First-principles data

DD-r2SCANH run on IrAlS (Pmn21), on the lattice of IrGaS finished: calculated smallest direct gap = 1.409 eV
GAM run on InBa2O3Br (P4/nmm, No. 129) finished: calculated smallest direct gap = 2.550 eV
HSE12 run on Ge2Sn4Se5Te (P3m1, No. 156), biaxial ε∥ = -1.5%, (11-20) plane finished: calculated smallest direct gap = 0.480 eV
HSE run on zinc-blende ZnS (F-43m), -3% biaxial strain in the (111) plane, other dimensions held finished: calculated smallest direct gap = 3.591 eV [experiment: unstrained ZnS (β, F-43m): band gap = 3.6 eV (0 K)]
HSE run on ZnBeTe2 (R3m, No. 160), +2.4% biaxial (0001) strain at constant perpendicular cell length finished: calculated smallest direct gap = 2.784 eV
HSE run on BaSiTeO6 (P-6c2, No. 188) finished: calculated smallest direct gap = 5.524 eV
PBEsol+D3 run on 3R-copper indium oxide finished: calculated smallest direct gap = 0.652 eV
HSEsol+SOC run on Zn7S2Se3Te2 (R3m, No. 160) finished: calculated smallest direct gap = 0.906 eV